Calculated properties

Q: What does r2SCAN+rVV10 give for monoclinic CsAlTe2 in C2/c?
A: The D_calc is 4.41 g/cm3, the energy relative to competing phases is -106 meV/atom and the E_coh per atom is 3.39 eV/atom.

Q: What does r2SCAN give for orthorhombic Zn4Hf3O10 in Pmn21?
A: The magnetic moment per atom is 0.00 Bohr magnetons per atom.

Task: estimate the G0W0 with spin-orbit coupling result for trigonal HgGe3Si4As2 in P-3m1.
Answer: calculated band gap E_g 0.93 eV

Q: What does r2SCAN give for trigonal LiSrCu2Sb2 in P-3m1?
A: The shear modulus is 27 GPa and the Young's modulus E is 69 GPa.